DFT results

Compound; Symmetry; Case; Method; Result
beryllium silicate; I-4, #82; -; HSE06; net magnetization 0.0 μB/atom
AlGe2NaO6 clinopyroxene; -; -; G0W0@r2SCAN; computed smallest vertical QP gap minus fundamental QP gap (G₀W₀ without e–h interaction) 0.27 eV
MgZn3Te4; P-4m2; -; PBEsol; constant-volume pressure rise per kelvin at 300 K from DFT-PBEsol 1.02 MPa/K
CdF5Tl3; C2/m, #12; -; r2SCAN+rVV10; net magnetization 0.0 μB/atom
CuLiS; Ibam, #72; -; HSEsol; net magnetization 0.0 μB/atom
Al2B4Ca2O11; P-1, #2; -; an optimally tuned hybrid (PBE-based); "computed E_g,dir − E_g,fund (OT hybrid functional) 0.00 eV; tuned percentage of short-range HF exchange 35.3 %; spread of the WF selected for tuning 0.83 Å²"
AlF6Ni; P21/c, #14; -; r2SCAN+U; heat of formation -2.8 eV atom⁻¹
Pt16Si7Zr6; Fm-3m, #225; compare: mixture; RPBE; "V_0 (RPBE) 16.30 Å³ per atom; E_form (GGA-RPBE) -0.946 eV atom⁻¹"
F6GaNi; R-3, #148; element: Li; r2SCAN+U; "average binding energy of interstitial Li 6.06 eV atom⁻¹; average lithium insertion voltage 6.06 V; volume expansion upon Li insertion 8.3 %; incorporated Li content x (atoms/f.u.) 1; decomposition energy after filling with lithium (negative if stable) 36 meV atom⁻¹"
BaCuMnSb2; I-4m2, #119; -; PBE; average volume per atom 26 Å³ per atom
Li2Pt(OH)6; P-3; -; HSE06; computed E_g 4.5 eV
MgMnHg2; Fm-3m; double counting: fixed, kelvin: 600; PBEsol+DMFT at 600 K with a fixed double counting; relative DMFT spectral weight of the magnetic ions at the poorer gap edge (taken as 0 for no gap or a gap set by a wide band) 0.0 %